Within r2SCAN meta-GGA, C1 Na5 Ni1 O5 in No. 25 is found to have a crystal density of 2.50 g/cm3, an energy above the lowest-energy combination of other phases of 44 meV atom⁻¹ and a cohesive energy of 4.18 eV atom⁻¹.